Simulation summary

At the ωB97M-V/SMD//B3LYP-D4 with no outer waters level, [Pb(C₂O₄)(OH)(H₂O)]- (solvent: water) (distorted seesaw, singlet, ligand bound by 2 carboxyl O; ligand, in any protonation state: oxalate) shows a Wiberg bond order from Pb to the ligand's carboxyl O of 0.29, a Wiberg bond order from Pb to hydroxide of 0.57 and a Wiberg bond order from Pb to water of 0.14.